{"formula": "M-phase (P21/c) Hf₀.₅Zr₀.₅O₂ (011) film with 8 layers of metal ions and vacuum on both sides", "case": "1 × (2 N replacing 3 O) per 38 Å² on each of the two faces, Hf planes alternating with Zr planes", "xc": "r2SCAN+rVV10", "remark": "not checked against measurements", "surface stress along the cell's 5.11 Å edge (positive if tensile) [N/m]": -1.96, "surface stress perpendicular to the cell's 5.11 Å edge (positive if tensile) [N/m]": 2.94, "magnitude of the shear surface stress along the cell's 5.11 Å edge [N/m]": 1.44}